Computed values

Task: estimate the r2SCAN+rVV10 result for a free-standing (011) film of 8 cation layers cut from polar orthorhombic (Pca21) ZrO2 (polar axis c, at -1.5% biaxial strain, with 1 × (OH⁻ added on the positive face and H⁺ added on the negative face) per 37 Å² cell) (remark: not checked against measurements).
Answer: interlayer separation Δz between cation planes 1 and 2 (plane 1 at the positive polar surface) 1.424 Å, interlayer separation Δz between cation planes 2 and 3 (plane 1 at the positive polar surface) 2.005 Å, interlayer separation Δz between cation planes 3 and 4 (plane 1 at the positive polar surface) 1.766 Å, interlayer separation Δz between cation planes 4 and 5 (plane 1 at the positive polar surface) 1.859 Å, interlayer separation Δz between cation planes 5 and 6 (plane 1 at the positive polar surface) 1.784 Å and interlayer separation Δz between cation planes 6 and 7 (plane 1 at the positive polar surface) 1.893 Å

Q: What does r2SCAN+rVV10 give for a Pca2_1 HfO$_{2}$ (100) slab in vacuum (6 cation layers) (25 Å² surface cell with 1 × (3 O removed, 2 N substituted in) on each side, polar along [001]) (remark: not checked against measurements)?
A: The separation of cation layers 1 and 2 (layer 1 outermost, mean of the two faces) is 2.428 Å, the separation of cation layers 2 and 3 (layer 1 outermost, mean of the two faces) is 2.591 Å and the separation of cation layers 3 and 4 (layer 1 outermost, mean of the two faces) is 2.610 Å.

Q: What does r2SCAN+rVV10 give for a free-standing (101) film of 5 cation layers cut from tetragonal (P42/nmc) Hf0.5Zr0.5O2 (indexed on a 3.6 × 3.6 × 5.2 Å cell, Hf and Zr in alternate planes, with 1 × (O replaced by 2 F) on each face per 45 Å² cell) (remark: not checked against measurements)?
A: The separation of cation layers 1 and 2 (layer 1 at the face with the higher vacuum level) is 2.944 Å, the separation of cation layers 2 and 3 (layer 1 at the face with the higher vacuum level) is 2.949 Å, the separation of cation layers 3 and 4 (layer 1 at the face with the higher vacuum level) is 2.950 Å and the separation of cation layers 4 and 5 (layer 1 at the face with the higher vacuum level) is 2.940 Å.